DFT results

compound	symmetry	theory	result
CaSc₄O₆ (calcium scandium oxide)	Cmcm, orthorhombic	r²SCAN	shear modulus 83.3 GPa; Young's modulus of elasticity 213 GPa; ν 0.28; volumetric mass density 4.11 g/cc; bulk modulus B 161 GPa; universal anisotropic index 0.43
Sc5Pt2Ga5	C2/m	r²SCAN	real part of the dielectric function at 633 nm 1.8; imaginary relative permittivity (2nk) at 633 nm 20